{"compound": "SrRhPdSb2", "space_group": "P4/nmm", "system": "antimony-121 Mössbauer spectra", "method": "r²SCAN", "⟨δ⟩ relative to InSb [mm/s]": 0.54}